DFT results

cubic SnZnCa2 (Fm-3m) by r2SCAN → bulk modulus B 39 GPa
hexagonal InCr2C (P63/mmc) by PET-OMat-S (machine-learned potential) → bulk modulus B 112 GPa